Calculated properties

Compound  Space group  Theory  Effective mass of holes in the a–b plane [m_0]  c-axis hole mass m$_h$,c [m_0]
LiAcPuO6  P312  r2SCAN meta-GGA  4.6  1.2